Calculated properties

Compound; Symmetry; Case; Functional; Result
TiFePt2; I4/mmm; -; r2SCAN meta-GGA; ΔE_f -0.78 eV/atom
Ta5WMo6; Immm; -; HSE06 hybrid DFT; ΔE_f -0.20 eV/atom
Hf2Cu2PbSiAs2; P-4m2; -; LDA (VWN); calculated band gap E_g 0.00 eV
CrAsS4; C2/m; started as C2/m (form 1); rVV10; cell volume per atom 21.3 A^3/atom